First-principles data

r²SCAN run on tetragonal GdNiSb2 (P4/nmm) finished: net magnetization = 0.00 μ_B/atom